Simulation summary

- alpha-quartz SiO2, Ag interstitial defect, charge +2, spin 1/2, about C2 symmetry, nucleus: O with 2 Si at 1.64 to 1.66 Å and 1 Ag at 2.41 Å, 2.41 Å from the atom with the most spin, mean of 2 alike: r²SCAN on HSE06 geometries quadrupole coupling eQVzz/h of ¹⁷O -4.53 MHz, net spin on the atom (in its Voronoi cell) 0.060 electrons
- InGaZnO4 (space group P2/m, no. 10), Ir on the Ga site, Ga and Zn ordered in rows, charge +1, spin 1/2, about Cs symmetry, nucleus: O with 1 Ga at 1.89 Å, 1 Ir at 1.94 Å and 1 Zn at 2.06 Å, 1.94 Å from the atom with the most spin, mean of 2 alike: r²SCAN on HSE06 geometries quadrupole coupling eQVzz/h of ¹⁷O 7.80 MHz, net spin on the atom (in its Voronoi cell) 0.087 electrons
- m-HfO2, O vacancy next to Ti on the Hf site, charge -2, spin 1, on the O site with 4 Hf at a mean 2.20 Å, about C1 symmetry, nucleus: O with 2 Hf at 1.98 to 2.04 Å and 1 Ti at 2.17 Å, 2.17 Å from the atom with the most spin: DD-PBE0 on HSE06 geometries (remark: the sign means little, as η is near 1) quadrupole coupling eQVzz/h of ¹⁷O 0.60 MHz
- α-Al2O3, Al vacancy next to Si on the Al site, charge 0, spin 1, about C1 symmetry, nucleus: O with 3 Al at 1.87 to 1.94 Å, with the most spin, mean of 2 alike: r²SCAN on HSE06 geometries quadrupole coupling eQVzz/h of ¹⁷O -11.4 MHz, net spin on the atom (in its Voronoi cell) 0.703 electrons
- monoclinic ZrO2, Fe on the Zr site, charge 0, spin 2, about C1 symmetry, nucleus: O with 1 Fe at 2.02 Å and 3 Zr at 2.19 to 2.54 Å, 2.02 Å from the atom with the most spin: r²SCAN on HSE06 geometries (remark: the ground state is unsure) quadrupole coupling eQVzz/h of ¹⁷O -4.02 MHz, net spin on the atom (in its Voronoi cell) 0.031 electrons
- hexagonal La2O3 (space group P-3m1, no. 164), O interstitial, charge +1, spin 1/2, about Ci symmetry, nucleus: O with 1 O at 1.32 Å and 3 La at 2.55 to 2.60 Å, part of the defect and with the most spin, mean of 2 alike: HSE06 (remark: this charge is never the stable one; the sign means little, as η is near 1) quadrupole coupling eQVzz/h of ¹⁷O 14.8 MHz, field-gradient asymmetry η 0.92
- HfZrO4 (space group Pc, no. 7), N interstitial defect, polar orthorhombic phase, Hf and Zr in alternate (001) planes, charge -2, spin 1/2, about C1 symmetry, nucleus: O with 2 Zr at 2.03 to 2.61 Å and 2 Hf at 2.08 to 2.15 Å, 2.55 Å from the atom with the most spin: PBEsol on HSE06 geometries (remark: this charge is never the stable one; the sign means little, as η is near 1) quadrupole coupling eQVzz/h of ¹⁷O 0.58 MHz
- beta-Ga2O3 (space group C2/m), Cu on Ga's site, charge 0, spin 1, on the Ga site with 6 O at a mean 2.00 Å, about Cs symmetry, nucleus: O with 3 Ga at 1.87 to 2.08 Å and 1 Cu at 1.98 Å, 1.98 Å from the atom with the most spin: HSE06 (remark: the sign means little, as η is near 1) quadrupole coupling eQVzz/h of ¹⁷O 2.15 MHz, field-gradient asymmetry η 0.93
- bixbyite In2O3 (space group Ia-3), interstitial O, charge +1, spin 1/2, about C1 symmetry, nucleus: O with 1 O at 1.32 Å and 2 In at 2.20 to 2.27 Å, 1.32 Å from the atom with the most spin: r²SCAN on HSE06 geometries quadrupole coupling eQVzz/h of ¹⁷O -14.5 MHz, net spin on the atom (in its Voronoi cell) 0.371 electrons
- HfSiO4 (space group I41/amd, no. 141), B on the Si site, charge +1, spin 1, about C2v symmetry, nucleus: O with 1 Si at 1.63 Å and 2 Hf at 2.07 to 2.39 Å, 2.82 Å from the atom with the most spin, mean of 2 alike: HSE06 (remark: a lower, rearranged state exists; the sign means little, as η is near 1) quadrupole coupling eQVzz/h of ¹⁷O 2.81 MHz, field-gradient asymmetry η 0.91
- ZnO, Zn vacancy next to Li on the Zn site, charge -2, spin 1/2, about C1 symmetry, nucleus: O with 4 Zn at 1.97 to 1.99 Å, 3.01 Å from the atom with the most spin: r²SCAN on HSE06 geometries quadrupole coupling eQVzz/h of ¹⁷O 0.27 MHz, net spin on the atom (in its Voronoi cell) 0.029 electrons